Computed values

Si-I, nearest-neighbor C_Si–Sn_Si pair, charge 0, C3v symmetry, local vibrational mode: the highest of 2, 2-fold degenerate by r2SCAN meta-GGA -> harmonic vibrational frequency shift on substituting ¹³C for the defect's ¹²C -19.9 1/cm
4H-SiC (space group P63mc), B on Si's site next to interstitial F, 4H polytype, charge 0, Cs symmetry, local vibrational mode: the highest of 4 by r2SCAN meta-GGA (remark: the structure may be metastable in r2SCAN; may lie within the host's longitudinal optical band) -> change in harmonic wavenumber when the defect's boron-11 atom is replaced by boron-10 2.4 1/cm
β-Ga2O3 (space group C2/m), C on O's site next to N on O's site, charge +3, at a 3-fold site of O, C1 symmetry, local vibrational mode: the highest of 2, shared by the defect's C and N by r2SCAN meta-GGA (remark: its lab check passed, but had no case like this; the structure may be metastable in r2SCAN) -> isotopic shift in harmonic frequency on replacing the defect's ¹⁴N with ¹⁵N -21.4 1/cm, harmonic vibrational frequency shift on substituting ¹³C for the defect's ¹²C -32.6 1/cm
low quartz (SiO2), nearest-neighbor B_Si–Cu_i pair, charge +1, C1 symmetry, local vibrational mode: the highest of 3 by r2SCAN meta-GGA (remark: its lab check passed, but had no case like this; may lie within the host's longitudinal optical band) -> change in harmonic wavenumber when the defect's boron-11 atom is replaced by boron-10 25.8 1/cm, harmonic isotopic shift on replacing ¹⁶O with ¹⁸O at a site 1.39 Å from the defect's B -12.1 1/cm
monoclinic indium gallium zinc oxide (InGaZnO4) (space group P2/m), nearest-neighbor Al_Ga–Si_Ga pair, Ga and Zn ordered in rows, charge +1, C1 but nearly Cs symmetry, local vibrational mode: the 2nd highest of 6 by r2SCAN meta-GGA (remark: its lab check passed, but had no case like this) -> ²⁸Si→³⁰Si isotope shift of the harmonic frequency for the defect's Si atom -12.4 1/cm
θ-Al2O3 (space group C2/m), nearest-neighbor V_O–H_i pair, charge -1, at a 3-fold site of O, Cs symmetry, local vibrational mode: the highest of 3, an asymmetric Al-H-Al stretch by r2SCAN meta-GGA -> change in harmonic wavenumber upon deuteration at the defect's H site -612.8 1/cm, H/D wavenumber ratio in the harmonic approximation on deuteration of the defect 1.399
monoclinic HfO2 (space group P21/c), interstitial H next to interstitial N, charge 0, C1 symmetry, local vibrational mode: the 2nd highest of 4, a bend or wag of H across its bond to N by r2SCAN meta-GGA -> change in harmonic wavenumber upon deuteration at the defect's H site -382.5 1/cm, H/D wavenumber ratio in the harmonic approximation on deuteration of the defect 1.355, isotopic shift in harmonic frequency on replacing the defect's ¹⁴N with ¹⁵N -2.4 1/cm, harmonic isotopic shift on replacing ¹⁶O with ¹⁸O at a site 1.48 Å from the defect's N -2.8 1/cm
wurtzite GaN, nearest-neighbor Ge_Ga–N_i pair, charge 0, Cs symmetry, local vibrational mode: the 3rd highest of 5 by r2SCAN meta-GGA -> isotopic shift in harmonic frequency on replacing the defect's ¹⁴N with ¹⁵N -25.1 1/cm